Crystal	Space group	System	Theory	Remark	Smallest-magnitude principal value of the ²⁷Al hyperfine tensor [MHz]	²⁷Al principal hyperfine constant A$_{ii}$ (middle in magnitude) [MHz]	Aluminum-27 A-tensor principal value with the largest magnitude [MHz]
AlN	-	hydrogen–nitrogen complex (H$_\text{i}$–N$_\text{i}$), charge +1, spin 1/2, about C1 symmetry, nucleus: Al with 4 N at 1.83 to 1.90 Å, 2.66 Å from the atom with the most spin	DFT-HSE06	the isotropic part lacks core polarization	33.8	34.3	51.3
theta-Al2O3	C2/m	vacancy of Al, charge -2, spin 1/2, on the Al site with 4 O at a mean 1.77 Å, about Cs symmetry, nucleus: Al with 6 O at 1.85 to 2.02 Å, 1.9 Å from the atom with the most spin, mean of 2 alike	DFT-HSE06	the isotropic part lacks core polarization	-21.9	-25.4	-25.6